{"formula": "Rh2VGa", "sg": "P4/mmm", "xc": "r2SCAN meta-GGA", "K_0 [GPa]": 220}
{"formula": "Sr2NiPdGa4", "sg": "Amm2", "xc": "r2SCAN meta-GGA", "K_0 [GPa]": 61}
{"formula": "Y4RhTeSe2", "sg": "P2/m", "xc": "r2SCAN+rVV10", "K_0 [GPa]": 70}
{"formula": "La2Rh2Zn3", "sg": "C2/m", "xc": "r2SCAN meta-GGA", "K_0 [GPa]": 90}
{"formula": "In4Bi", "sg": "C2/m", "xc": "r2SCAN+rVV10", "K_0 [GPa]": 42}
{"formula": "Sc4CoPd2Ag", "sg": "R-3m", "xc": "r2SCAN meta-GGA", "K_0 [GPa]": 105}
{"formula": "Ta6PtSb", "sg": "Pm-3", "xc": "r2SCAN meta-GGA", "K_0 [GPa]": 216}
{"formula": "SrPdCu2Ga", "sg": "Imm2", "xc": "r2SCAN meta-GGA", "K_0 [GPa]": 79}
{"formula": "HfNbSnB", "sg": "P-3m1", "xc": "r2SCAN meta-GGA", "K_0 [GPa]": 131}
{"formula": "FePtAl2", "sg": "P4/mmm", "xc": "r2SCAN meta-GGA", "K_0 [GPa]": 173}
{"formula": "CaFeSn(PO4)3", "sg": "R3c", "xc": "r2SCAN+U", "K_0 [GPa]": 133}
{"formula": "Y3IrCu2Al3", "sg": "P-62m", "xc": "r2SCAN meta-GGA", "K_0 [GPa]": 94}